At the r2SCAN+rVV10 level, the reaction Mo(MeCp)(CO)2(NO) → Mo(MeCp)(CO)(NO)* + CO* (Mo(MeCp)(CO)2(NO) = dicarbonyl(methylcyclopentadienyl)(nitrosyl)molybdenum) on bare TiN(100) (1.16 nm² cell) shows a lower bound for the imaginary normal-mode frequency of the first-order saddle point of 104 cm^-1.

At the LAK with a full core hole on r2SCAN geometries level, an O atom (neighbours Zn at 1.96 Å (which has 4 O), Ga at 1.98 Å (6 O), In at 2.19 Å (5 O), Zn at 2.28 Å (5 O)) in amorphous In-Ga-Zn-O (In:Ga:Zn = 1:3:2) (sample 1, generated by quenching, no defect introduced, smeared by 1 eV, energy axis anchored to the peak position measured for ZnO) (remark: not checked against measurements; a learned potential made the glass) shows an O K-edge XAS peak cross-section (1st of 4 peaks) of 1.15 Mb, an O K-edge absorption cross section at the 2nd of 4 peaks of 0.70 Mb, an O K-edge XANES peak cross-section (peak 3 of 4) of 0.68 Mb and a peak absorption cross section σ_peak at the oxygen K edge (4th peak out of 4) of 0.40 Mb.

According to r2SCAN+rVV10, the band of the Hf-Cl stretch of Cl bonded to Hf (mixed with the skeletal bend at Hf bonded to three Cl and three O; skeletal bend at Hf bonded to Cl and six O; one mode per cell) at the reacting site before the step O-H* + O-HfCl3* → (O)2HfCl2* + HCl (earlier: HfCl4 binds at O-H and loses Cl as HCl) on hydroxylated monoclinic HfO2(-111), with 2.3 terminal OH and 2.3 bridging OH per nm² (1.3 nm² cell) has a mean internuclear distance r of the bonds taking part in the stretch of 2.350 Å and a bond-projected interatomic force constant in Cartesian coordinates of 12.4 eV/Å².

According to ωB97M-V//ωB97X-D3(BJ), gaseous Rh(acac)(NH2)2 (acac: acetylacetonate) (remark: the singlet is spin-contaminated, so the true gap may be twice this) has a singlet energy relative to the triplet of 21.2 kJ mol⁻¹.